Simulation summary

When Ag2 Hg1 S3 Se1 Si1 in Cm, #8 is calculated with r2SCAN shifted to the HSE06 gap, the long-wavelength index of refraction is 2.60, the electronic dielectric constant is 6.73, the optical constant n at 589 nm is 2.87, the long-wavelength Δn is 0.096, the birefringence Δn at 589 nm is 0.160 and the direct optical absorption onset E_onset at 1 μm⁻¹ is 1.60 eV.
When double perovskite Ba2CdWO6 in Fm-3m, #225 is calculated with r2SCAN shifted to the HSE06 gap, the long-wavelength index of refraction is 2.09, the electronic dielectric constant is 4.37, the optical constant n at 589 nm is 2.14, the Abbe's number is 29, the direct optical absorption onset E_onset at 1 μm⁻¹ is 4.84 eV and the calculated offset of the absorption onset above the band gap is 0.28 eV.
We ran r2SCAN+rVV10 shifted to the HSE06 gap on Ho1 Na2 Se4 Y1 in P2/m, #10 and found that its long-wavelength index of refraction is 2.36, its electronic dielectric constant is 5.57, its optical constant n at 589 nm is 2.51, its long-wavelength Δn is 0.126, its birefringence Δn at 589 nm is 0.171 and its direct optical absorption onset E_onset at 1 μm⁻¹ is 3.62 eV.
We ran r2SCAN+U shifted to the HSE06 gap on Ca2Fe(PO4)2·4H2O in P-1, #2 and found that its long-wavelength index of refraction is 1.64, its electronic dielectric constant is 2.68, its optical constant n at 589 nm is 1.65, its long-wavelength Δn is 0.035, its birefringence Δn at 589 nm is 0.036 and its Abbe's number is 67. In the lab, it shows a refractive index of 1.613 (anapaite, at 589 nm, single listed index).
When Mo1 Na1 O6 Te1 in P-31c, #163 is calculated with r2SCAN shifted to the HSE06 gap, the long-wavelength index of refraction is 2.24, the electronic dielectric constant is 5.03, the optical constant n at 589 nm is 2.70, the long-wavelength Δn is 0.549, the birefringence Δn at 589 nm is 1.753 and the direct optical absorption onset E_onset at 1 μm⁻¹ is 1.83 eV.
We ran r2SCAN shifted to the HSE06 gap on ordered Cs0.5Rb0.5C in Pnma, #62 and found that its long-wavelength index of refraction is 1.70, its electronic dielectric constant is 2.90, its optical constant n at 589 nm is 1.74, its long-wavelength Δn is 0.145, its birefringence Δn at 589 nm is 0.163 and its Abbe's number is 27.
We ran r2SCAN shifted to the HSE06 gap on Na2 Rh2 S6 U1 in C2/m, #12 and found that its long-wavelength index of refraction is 2.74, its electronic dielectric constant is 7.50, its optical constant n at 589 nm is 3.12, its long-wavelength Δn is 0.497, its birefringence Δn at 589 nm is 0.986 and its direct optical absorption onset E_onset at 1 μm⁻¹ is 1.83 eV.
When TlIn3Br4 in Cmmm is calculated with r2SCAN+rVV10 shifted to the HSE06 gap, the long-wavelength index of refraction is 2.41, the electronic dielectric constant is 5.80, the optical constant n at 589 nm is 2.71, the long-wavelength Δn is 0.001, the birefringence Δn at 589 nm is 0.001 and the direct optical absorption onset E_onset at 1 μm⁻¹ is 1.69 eV.
We ran r2SCAN shifted to the HSE06 gap on Ce1 O6 Se2 in P2_1/c, #14 and found that its long-wavelength index of refraction is 2.13, its electronic dielectric constant is 4.53, its optical constant n at 589 nm is 2.30, its long-wavelength Δn is 0.086, its birefringence Δn at 589 nm is 0.107 and its direct optical absorption onset E_onset at 1 μm⁻¹ is 2.71 eV.
We ran r2SCAN+rVV10 shifted to the HSE06 gap on MnC6H2O4N2·2H2O in P-1 and found that its long-wavelength index of refraction is 1.74, its electronic dielectric constant is 3.04, its optical constant n at 589 nm is 1.80, its long-wavelength Δn is 0.361, its birefringence Δn at 589 nm is 0.357 and its direct optical absorption onset E_onset at 1 μm⁻¹ is 2.39 eV.
We ran r2SCAN+U shifted to the HSE06 gap on ZnMn2O4 (zinc manganite) in Fddd, #70 and found that its long-wavelength index of refraction is 2.12, its electronic dielectric constant is 4.49, its optical constant n at 589 nm is 2.20, its long-wavelength Δn is 0.275, its birefringence Δn at 589 nm is 0.288 and its Abbe's number is 16. Experimentally, ZnMn2O4 (I41/amd) has a refractive index of 2.1 (at 589 nm, least principal value).
When Cl2 F6 Rb3 W1 in P-3m1, #164 is calculated with r2SCAN+U shifted to the HSE06 gap, the long-wavelength index of refraction is 1.57, the electronic dielectric constant is 2.47, the optical constant n at 589 nm is 1.59, the long-wavelength Δn is 0.004, the birefringence Δn at 589 nm is 0.003 and the direct optical absorption onset E_onset at 1 μm⁻¹ is 3.32 eV.
When Na3CuF7 in Cm is calculated with r2SCAN shifted to the HSE06 gap, the long-wavelength index of refraction is 1.79, the electronic dielectric constant is 3.21, the optical constant n at 589 nm is 2.37, the long-wavelength Δn is 0.606, the birefringence Δn at 589 nm is 1.549 and the direct optical absorption onset E_onset at 1 μm⁻¹ is 1.74 eV.
When FeOF (iron oxyfluoride) in Pmmn, #59 is calculated with r2SCAN+U+rVV10 shifted to the HSE06 gap, the long-wavelength index of refraction is 2.00, the electronic dielectric constant is 3.98, the optical constant n at 589 nm is 2.08, the long-wavelength Δn is 0.358, the birefringence Δn at 589 nm is 0.446 and the Abbe's number is 15.
When C12H10CdN2O8 in P2/c, #13 is calculated with r2SCAN+rVV10 shifted to the HSE06 gap, the long-wavelength index of refraction is 1.83, the electronic dielectric constant is 3.34, the optical constant n at 589 nm is 1.89, the long-wavelength Δn is 0.308, the birefringence Δn at 589 nm is 0.355 and the Abbe's number is 15.
We ran r2SCAN+U shifted to the HSE06 gap on Mn2(SO4)3 in R-3 and found that its long-wavelength index of refraction is 2.14, its electronic dielectric constant is 4.56, its optical constant n at 589 nm is 1.53, its long-wavelength Δn is 0.102, its birefringence Δn at 589 nm is 0.380 and its direct optical absorption onset E_onset at 1 μm⁻¹ is 1.69 eV.
We ran r2SCAN+rVV10 shifted to the HSE06 gap on Cs3Mg2HgCl9 in P-3m1 and found that its long-wavelength index of refraction is 1.79, its electronic dielectric constant is 3.19, its optical constant n at 589 nm is 1.82, its long-wavelength Δn is 0.000, its birefringence Δn at 589 nm is 0.001 and its Abbe's number is 30.
When Na2TlCeBr6 in R3 is calculated with r2SCAN+U shifted to the HSE06 gap, the long-wavelength index of refraction is 1.71, the electronic dielectric constant is 2.91, the optical constant n at 589 nm is 1.73, the long-wavelength Δn is 0.010, the birefringence Δn at 589 nm is 0.010 and the Abbe's number is 41.
When RbHgF4 in C2/c is calculated with r2SCAN shifted to the HSE06 gap, the long-wavelength index of refraction is 1.71, the electronic dielectric constant is 2.92, the optical constant n at 589 nm is 1.93, the long-wavelength Δn is 0.365, the birefringence Δn at 589 nm is 0.700 and the direct optical absorption onset E_onset at 1 μm⁻¹ is 2.32 eV.
When Co2 O10 Se1 Te3 in Pnma, #62 is calculated with r2SCAN+U shifted to the HSE06 gap, the long-wavelength index of refraction is 2.08, the electronic dielectric constant is 4.31, the optical constant n at 589 nm is 2.15, the long-wavelength Δn is 0.121, the birefringence Δn at 589 nm is 0.141 and the Abbe's number is 21.
When Mn5(TeO3)4Cl2 in P21/c is calculated with r2SCAN+U+rVV10 shifted to the HSE06 gap, the long-wavelength index of refraction is 2.01, the electronic dielectric constant is 4.05, the optical constant n at 589 nm is 2.07, the long-wavelength Δn is 0.099, the birefringence Δn at 589 nm is 0.112 and the Abbe's number is 24.
When C6H16Br2GeP2 in C2/c, #15 is calculated with r2SCAN+rVV10 shifted to the HSE06 gap, the long-wavelength index of refraction is 1.87, the electronic dielectric constant is 3.51, the optical constant n at 589 nm is 1.93, the long-wavelength Δn is 0.144, the birefringence Δn at 589 nm is 0.177 and the Abbe's number is 23.
When Br6 Ge1 Pb2 in P-31m, #162 is calculated with r2SCAN shifted to the HSE06 gap + SOC, the long-wavelength index of refraction is 2.31, the electronic dielectric constant is 5.32, the optical constant n at 589 nm is 2.47, the long-wavelength Δn is 0.096, the birefringence Δn at 589 nm is 0.122 and the direct optical absorption onset E_onset at 1 μm⁻¹ is 2.98 eV.
When CsPbCuF6 in Imma is calculated with r2SCAN shifted to the HSE06 gap, the long-wavelength index of refraction is 1.80, the electronic dielectric constant is 3.24, the optical constant n at 589 nm is 2.11, the long-wavelength Δn is 0.073, the birefringence Δn at 589 nm is 0.415 and the direct optical absorption onset E_onset at 1 μm⁻¹ is 1.60 eV.
We ran r2SCAN+U+rVV10 shifted to the HSE06 gap on NH4NiPO4·H2O in Pmn21 and found that its long-wavelength index of refraction is 1.63, its electronic dielectric constant is 2.65, its optical constant n at 589 nm is 1.64, its long-wavelength Δn is 0.030, its birefringence Δn at 589 nm is 0.031 and its Abbe's number is 66.
When Zr3SnO8 in I-42m is calculated with r2SCAN shifted to the HSE06 gap, the long-wavelength index of refraction is 2.13, the electronic dielectric constant is 4.52, the optical constant n at 589 nm is 2.17, the long-wavelength Δn is 0.084, the birefringence Δn at 589 nm is 0.091 and the Abbe's number is 38.
When Sc3 Se8 Tl3 U1 in R-3m, #166 is calculated with r2SCAN+rVV10 shifted to the HSE06 gap, the long-wavelength index of refraction is 2.75, the electronic dielectric constant is 7.56, the optical constant n at 589 nm is 3.13, the long-wavelength Δn is 0.031, the birefringence Δn at 589 nm is 0.187 and the direct optical absorption onset E_onset at 1 μm⁻¹ is 1.64 eV.
When Be1 Cs1 Te3 V1 in P2_1/m, #11 is calculated with r2SCAN+rVV10 shifted to the HSE06 gap, the long-wavelength index of refraction is 3.11, the electronic dielectric constant is 9.70, the optical constant n at 589 nm is 2.98, the long-wavelength Δn is 0.703, the birefringence Δn at 589 nm is 0.130 and the direct optical absorption onset E_onset at 1 μm⁻¹ is 0.68 eV.
We ran r2SCAN shifted to the HSE06 gap on Rb2Li2PdO4 in C2/m and found that its long-wavelength index of refraction is 2.17, its electronic dielectric constant is 4.70, its optical constant n at 589 nm is 2.31, its long-wavelength Δn is 0.267, its birefringence Δn at 589 nm is 0.338 and its direct optical absorption onset E_onset at 1 μm⁻¹ is 2.73 eV.
We ran r2SCAN shifted to the HSE06 gap on Al2(B3O7)(OH) in Pnma and found that its long-wavelength index of refraction is 1.47, its electronic dielectric constant is 2.16, its optical constant n at 589 nm is 1.48, its long-wavelength Δn is 0.064, its birefringence Δn at 589 nm is 0.066 and its Abbe's number is 78.
When C18H34MgN4O14 in P-1, #2 is calculated with r2SCAN+rVV10 shifted to the HSE06 gap, the long-wavelength index of refraction is 1.63, the electronic dielectric constant is 2.67, the optical constant n at 589 nm is 1.66, the long-wavelength Δn is 0.275, the birefringence Δn at 589 nm is 0.310 and the Abbe's number is 28.
We ran r2SCAN shifted to the HSE06 gap on Ge1 O28 S8 Sr2 in P2_1/c, #14 and found that its long-wavelength index of refraction is 1.57, its electronic dielectric constant is 2.48, its optical constant n at 589 nm is 1.59, its long-wavelength Δn is 0.003, its birefringence Δn at 589 nm is 0.004 and its Abbe's number is 73.